ordered Ge0.5Si0.5O2 in No. 65, -1% uniaxial strain along [001] by DFT-PBEsol => calculated Eg (direct) 2.999 eV